First-principles data

- AsInKSbZn (space group Pnma, #62), (010) facet: r2SCAN+rVV10 IP 4.22 eV
- orthorhombic Y2TiO5 (space group Pnma), (210) surface: r2SCAN IP 6.58 eV